{"formula": "C8H4N2S2", "sg": "P21/c", "xc": "M08-SO", "calculated direct band gap [eV]": 6.331}
{"formula": "C12H10Cl2ZnN2O4", "sg": "P-1", "xc": "evGW0@r2SCAN", "calculated direct band gap [eV]": 6.008}
{"formula": "zirconium tin sulfide (ZrSn2S6)", "sg": "R-3", "xc": "HSE06+D3(BJ)", "calculated direct band gap [eV]": 1.716, "hole effective mass (harmonic mean over directions) [m_e]": 0.561}
{"formula": "nitronium nitrate (N2O5)", "sg": "P63/mmc", "case": "at 0.5 GPa", "xc": "r2SCAN+D3(BJ)", "calculated direct band gap [eV]": 1.639}